## HfGeSi4N8 (R3m), -2% biaxial strain in the (10-10) plane
GFN1-xTB (tight binding) results
remark: doubtful
electron effective mass: 2.23 mₑ

## tin oxide SnO (Cmce, no. 64)
DFT (LDA) results
electron effective mass: 0.28 mₑ

## gallium aluminum nitride Ga₅AlN₆ (P3m1, no. 156), (0001)-plane biaxial strain: -1.5%, cell clamped out of plane
DFT (PBEsol) results
electron effective mass: 0.21 mₑ

## ordered Ga₀.₇₅Al₀.₂₅As (Pmm2, no. 25), biaxial ε_∥ = +1%, (100) plane
DFT (PBEsol) results
electron effective mass: 0.04 mₑ

## Al₃In₃P₂As₄ (Cm, no. 8), biaxial ε_∥ = -0.8%, (010) plane
DFT (PBEsol) results
electron effective mass: 0.08 mₑ

## barium hafnium lead oxide Ba₂HfPbO₆ (P4/mmm, no. 123), (001)-plane biaxial strain: +1.5%, cell clamped out of plane
SCAN results
electron effective mass: 0.19 mₑ

## ordered MoSe₀.₅Te₁.₅ (P3m1, no. 156), biaxial ε_∥ = +1.5%, (0001) plane
rev-vdW-DF2 results
electron effective mass: 0.79 mₑ

## ordered Ga₀.₄Al₀.₆P₀.₆As₀.₄ (Cm, no. 8), biaxial ε_∥ = -4.5%, (100) plane
PBE+D3 results
electron effective mass: 0.34 mₑ

## cubic CsPbF3 (Pm-3m), +0.75% uniaxial strain along [001]
DFT (PBEsol) results
electron effective mass: 0.41 mₑ

## AlAsO₄ (I-4, no. 82), biaxial ε_∥ = -0.8%, (001) plane
DFT (PBE) results
electron effective mass: 0.64 mₑ

## SnGeBi4Te8, sheet
DFT (r2SCAN) results
electron effective mass: 0.12 mₑ

## WSO₆ (P4mm, no. 99)
DFT (LDA) results
electron effective mass: 1.78 mₑ

## ordered In₀.₅Al₀.₅N (P3m1, no. 156), at the lattice parameters of GaAlN₂
DFT (PBE) results
electron effective mass: 0.22 mₑ

## BrF₃ (Cmc2₁, no. 36), (001)-plane biaxial strain: +1%, cell clamped out of plane
r2SCAN+D3(BJ) results
electron effective mass: 1.49 mₑ

## SnGe₂N₄ (Imma, no. 74)
r2SCAN+rVV10 results
electron effective mass: 0.18 mₑ

## W3MoO12 (Cm), +1.2% uniaxial strain along [100]
DFT (r2SCAN) results
remark: doubtful
electron effective mass: 0.45 mₑ

## ordered Ge₂.₅Si₀.₅N₄ (F-43m, no. 216)
DFT (PBE) results
electron effective mass: 0.39 mₑ

## SnHfSi₂O₈ (Pmmm, no. 47)
DFT (PBEsol) results
electron effective mass: 0.34 mₑ

## AlB₅N₆ (P-62m, no. 189), -4.5% strain along [1-100], no Poisson relaxation
PBE+D3 results
electron effective mass: 0.69 mₑ

## tin nitride Sn₃N₄ (P31c, no. 159)
DFT (LDA) results
electron effective mass: 0.11 mₑ

## zinc-blende CdS (F-43m), -3% biaxial strain in the (111) plane
DFT (LDA) results
electron effective mass: 0.09 mₑ
measured: unstrained CdS (P63mc): electron mass = 0.2 m_e (300 K)

## RbNaH2O2 (Pm)
DFT (LDA) results
electron effective mass: 0.50 mₑ

## AlScYLaO₆ (R3, no. 146), biaxial ε_∥ = +1.6%, (10-10) plane
DFT (PBE) results
remark: doubtful
electron effective mass: 4.13 mₑ

## indium gallium oxide InGaO₃ (R32, no. 155), biaxial ε_∥ = -1.5%, (11-20) plane
optB88-vdW results
electron effective mass: 0.17 mₑ

## gallium aluminum phosphide GaAl₂P₃ (P3m1, no. 156), biaxial ε_∥ = -2.4%, (0001) plane
DFT (PBEsol) results
electron effective mass: 0.32 mₑ

## cubic CdRbF₃
PBE+D4 results
electron effective mass: 0.43 mₑ

## SiC (P3m1, no. 156)
DFT (r2SCAN) results
electron effective mass: 0.35 mₑ
measured: SiC (phase not stated): electron mass = 0.6 m_e (mean value)

## calcium zinc oxide Ca₃ZnO₄ (P4/mmm, no. 123)
r2SCAN+rVV10 results
electron effective mass: 0.41 mₑ

## ordered Sn₀.₇₅Si₀.₂₅C (P-43m, no. 215)
DFT (PBEsol) results
remark: doubtful: the k-points may have missed a band edge, or a crossing of bands
electron effective mass: 0.72 mₑ

## Hf3ZrSe8 (P-42m)
DFT (r2SCAN) results
electron effective mass: 0.50 mₑ

## LaBiSc2O6 (P4/mmm)
DFT (r2SCAN) results
electron effective mass: 0.79 mₑ

## ordered GaTe₀.₂₅Se₀.₂₅S₀.₅ (P3m1, no. 156)
PBEsol+D3(BJ) results
electron effective mass: 0.11 mₑ